DFT results

monoclinic Cu₂PbO₂ [C2/c] by HSEsol -> heat of formation -0.74 eV/atom
monoclinic In₂Na₂SiS₆ [Cc] by DFT (PBEsol) -> heat of formation -0.85 eV/atom
trigonal ZrSeS [P3m1] by DFT (PBEsol) -> heat of formation -1.46 eV/atom
B2 CuSc by optB86b-vdW -> heat of formation -0.30 eV/atom